Q: What does RPBE//rev-vdW-DF2 give for SiCl* dissociation to Cl* and Si* on Si-terminated PtSi(011) (indexed with b < a < c)?
A: The activation energy from the adsorbed reactant is 0.45 eV.

Task: estimate the rev-vdW-DF2 result for dissociation of adsorbed Ru(CH2CHCHCH) into Ru* and CH2CHCHCH* on Ru(10-15) (remark: this method missed its lab check).
Answer: activation energy from the adsorbed reactant 0.47 eV